First-principles data

| crystal | system | method | result |
|---|---|---|---|
| bare Cu(111) | reaction [C2H3O2]* + HfCpCl3 → Cl* + [C2H3O2]Hf(C5H5)Cl2* (HfCpCl3 = trichloro(cyclopentadienyl)hafnium) at a full inhibitor layer of acetic acid (bound by AcOH → C2H3O2* + ½ H2; 6.7 per nm²), 1.48 nm² cell | r2SCAN+rVV10 | reacting Hf-O distance at the transition state 2.12 Å; reacting Hf-Cl distance at the transition state 3.05 Å; reacting Cl-Cu distance at the transition state 2.46 Å |
| clean (110) facet of W | reaction [C3H5O]* + Hf(NMe2)4 → NMe2* + [C3H5O]Hf(NMe2)3 (Hf(NMe2)4 = tetrakis(dimethylamido)hafnium) at a full inhibitor layer of acetone (bound by acetone → C3H5O* + ½ H2; 4.7 per nm²), 1.48 nm² surface unit cell | r2SCAN+rVV10 | reacting Hf-O distance at the transition state 2.04 Å; reacting Hf-N distance at the transition state 2.53 Å; reacting N-W distance at the transition state 3.12 Å |